Computed values

We ran GGA-PBE on trigonal lanthanum yttrium oxide(11-20) surface in P3m1 (7.6 Å thick film) and found that its ionization potential (IP) is 4.17 eV.
When orthorhombic ZrTiSi2 in Pmc21 is calculated with GGA-PBEsol, the enthalpy of formation is -0.90 eV per atom.
We ran PBE+D3(BJ) on a neutral Ge-on-Si antisite (site 1 of 2) in Si2CGe in Pmc21 (32-atom cell) and found that its D(E) averaged from about 0.4 eV below to about 0.4 eV above EF is 0.104 states/eV per atom.
When a neutral Be interstitial in BeZn2S3 in P3m1 (24-atom cell) is calculated with GGA-PBEsol, the calculated largest spacing between adjacent energy levels near the Fermi level is 0.984 eV and the calculated occupied-unoccupied gap is 0.984 eV.
When NaCl-type hafnium carbide is calculated with GGA-PBE, the a is 4.658 Å, the mass density is 12.52 g/cc, the mean distance to the closest neighbouring atom is 2.329 Å and the mean bond length at the C site for 6-fold coordination is 2.329 Å. When it is measured, a = 4.64 Å and the density is 12.3 g/cm³ (fcc).
When cubic MnNiAlSi in F-43m is calculated with GGA-PBE, the compression modulus is 190 GPa.
When the point defect Ga_Si in rhombohedral HgSiN2 in R3m (1 in every 7 substituted) is calculated with PBE+D3 (remark: doubtful: it includes the strain energy of another functional's geometry), the substitution energy is 0.41 eV.
We ran r²SCAN on monoclinic B2NAs(010) surface in C2/m (5.3 Å thick film) and found that its calculated bandgap energy is 0.27 eV.
We ran rigid-ion Morse (force field) on SnSi3O8 in C2 and found that its volume per atom is 14.8 Å3/atom.
When the neutral point defect Va_W (next to 3 S and 3 Se) in trigonal W2SSe3 in P3m1 (24-atom supercell) is calculated with PBE+D3(BJ) (remark: doubtful), the net spin magnetization integrated over the cell is 0.378 Bohr magnetons and the largest single-site spin moment (m_max) is 0.059 Bohr magnetons.
When trigonal InAl2As3(11-20) surface in P3m1 (6.2 Å thick film) is calculated with GGA-PBEsol, the conduction band minimum below the vacuum level is 4.92 eV.
When monoclinic Ti2SiGe(010) surface in C2/m (7.3 Å thick film) is calculated with r²SCAN, the surface energy per unit area is 1.69 J/m^2.
We ran HSE06@PBE on Cs2SiCl3F3 in Fmm2 and found that its calculated bandgap energy is 6.06 eV.
When the neutral point defect H_i in tetragonal CaCuF4 in I4/mcm (supercell size: 24 atoms, reference: pure elements) is calculated with SevenNet-l3i5 (machine-learned potential), the defect formation energy is 0.15 eV.
When monoclinic Ga4AlAs5(010) surface in Cm (6.1 Å thick film) is calculated with PBE0@PBE, the calculated bandgap energy is 1.65 eV. As measured, Al0.2Ga0.8As (alloy, F-43m) has a band gap of 1.7 eV (film, host layers of quantum well solar cell).
We ran GGA-PBE on a (110) film of sodium chloride (thickness ~8 Å, Ag replacing the outermost Na atoms) and found that its conduction band minimum below the vacuum level is 4.37 eV.
When tetragonal Si5C(100) surface in I-4m2 (7.1 Å thick hydrogen-passivated film) is calculated with GGA-PBEsol, the z_max − z_min of the non-H nuclei in the slab is 5.609 Å and the shortest distance between non-H atoms is 1.900 Å.
When trigonal CdHgZnS3(11-20) surface in P3m1 (6.0 Å thick film) is calculated with GGA-PBE, the calculated bandgap energy is 1.63 eV.
We ran GGA-PBEsol on monoclinic Ba3SrMg2P3Cl3 in Cm and found that its mean bond length at the Ba site for 9-fold coordination is 3.401 Å and its mean bond length at the Sr site for 9-fold coordination is 3.358 Å.
We ran PET-MAD-S 1.6 (machine-learned potential) on the neutral point defect Va_Pd in pyrite-type palladium diselenide (24-atom cell, Pd-rich growth conditions) and found that its defect formation energy is 0.64 eV.
We ran r²SCAN on a (110) film of CaLaCd2 (ca. 11 Å thick) and found that its vacuum work function is 3.20 eV.
We ran CHGNet 0.3.0 (machine-learned potential) on monoclinic Ga4AlPAs4 in Cm and found that its volume per atom is 23.0 Å3/atom.
We ran SevenNet-l3i5 (machine-learned potential) on the neutral point defect Va_Ge (site 1 of 3) in trigonal GeSi3 in P3m1 (48-atom cell, Si-rich growth conditions) and found that its defect formation energy is 2.46 eV.
When the point defect S_C in rhombohedral Zr3CN in R3c (1 in every 6 substituted) is calculated with SevenNet-l3i5 (machine-learned potential), the substitution energy is -0.97 eV.